DFT results

Crystal; Symmetry; Case; Functional; Remark; Volume [Å³ per atom]
MgRuIrSn; Imm2; -; HISS; -; 15.2
K2PbHfTe4; P2/m; at 2 GPa; BLYP; -; 35.7
Mg2BeHgZn2S6; C2; -; PET-OMAD-S (machine-learned potential); -; 20.1
alpha-NaFeO2-type SrHfN2; R-3m; -2% biaxial strain in the (0001) plane; LDA; -; 13.3
VNb3C2N2; P3m1, trigonal; -; BEEF-vdW; -; 10.8
Pd3Ag3Sn2; P-6m2, hexagonal; -; AM05; -; 16.7
SnGe7Pb4; P3m1; -; HSE06; -; 29.6
CsRbTeF6; P3, trigonal; -1% isotropic strain within the (0001) plane; vdW-DF3-opt1; doubtful: it relaxed to a cell whose proportions differ from the given one's by over 8%; 18.2